crystal & space group & theory & magnetic moment [μB per atom] \\
\hline
Co$_3$Mg$_2$Si & P6$_3$/mmc & r2SCAN & 0.00 \\
InCoLa$_4$ & C2/m & r²SCAN+rVV10 & 0.00 \\
GaSr$_2$Si & Amm2 & r²SCAN+rVV10 & 0.00 \\
Co2Te3O8 & C2/c & PBEsol & 0.00 \\